crystal	symmetry	method	average voltage for full Li extraction [V]
LiFeMoO4Cl	P21/m	r2SCAN+U	3.40
orthorhombic lithium manganese(II) phosphate	Cmcm, orthorhombic	r2SCAN+U	3.59
LiVSi2O6 clinopyroxene	C2/c, monoclinic	r2SCAN+U	3.42
triclinic LiNiFeV2O8	P1, triclinic	r2SCAN+U	4.73